Computed values

With r2SCAN+rVV10, we obtain for SrMg4Te5 (space group P2_13, no. 198) a density of 4.06 g/cm³, an energy above competing phases of 71 meV/atom and a cohesive energy of 3.33 eV/atom.
Calculations on TaNb2O6 (space group P21/c) with r2SCAN yield a shear modulus of 89 GPa and a Young's modulus of 237 GPa.
Calculations on BiCuCl4 (space group P2_1/c, no. 14) with r2SCAN yield a shear modulus of 4 GPa and a Young's modulus of 12 GPa.
With r2SCANh, we obtain for PdSb32O47 (space group P1) a volume of 17.3 Å³/atom.
With HSE06, we obtain for AlBF6 (space group Fm-3m, no. 225) a calculated band gap of 9.78 eV.
Calculations on RbSc7Ta2B16O2 (space group R-3m, no. 166) with r2SCAN+rVV10 yield a density of 5.56 g/cm³, a cohesive energy of 6.69 eV/atom and a states at Fermi level of 0.153 per eV per atom.
Calculations on lanthanum tungsten nitride (space group C2/c, no. 15) with LDA yield a formation energy of -1.22 eV/atom.
With r2SCAN, we obtain for Nd6Y6B5I49 (space group C2, no. 5) a volume of 57.6 Å³/atom.
Calculations on Ca5Ag12CdTe12 (space group P-1, no. 2) with HSEsol yield a formation energy of -0.73 eV/atom.
With r2SCAN, we obtain for Ta2WPt (space group P4/nmm, no. 129) a magnetic moment of 0.00 μB/atom.
Calculations on Y2Mg7OsAu8Sn9 (space group Imm2, no. 44) with PBEsol yield a shear modulus of 29 GPa and a Young's modulus of 78 GPa.
Calculations on Mg3CdSc8Se16 (space group P-4m2) with r2SCAN+rVV10 yield a density of 4.32 g/cm³, an energy above competing phases of 1 meV/atom and a cohesive energy of 4.77 eV/atom.